First-principles data

| Formula | Space group | Method | Remark | Transverse speed of sound in a polycrystal [km/s] | Elastic Debye temperature [K] |
|---|---|---|---|---|---|
| Co10Ag3Pd | Pm, monoclinic | EAM (force field) | - | 2.394 | 341.8 |
| Ti4FeCo3 | Im-3m, cubic | PET-OMat-S (machine-learned potential) | - | 3.120 | 440.8 |
| Li4MnFe3As4O16 | Pm, monoclinic | CHGNet 0.3.0 (machine-learned potential) | not the ground state | 2.338 | 343.2 |
| Al2In2PAs3 | Amm2, orthorhombic | GGA-PBEsol | - | 2.723 | 310.4 |